{"formula": "tetragonal Zn2CdHgS4", "sg": "P-42m", "xc": "PBEsol0", "remark": "doubtful: it includes the strain energy of another functional's geometry", "E_mix (ref. CdHg3S4 and Zn3CdS4, both P-43m) [meV/atom]": 4.518}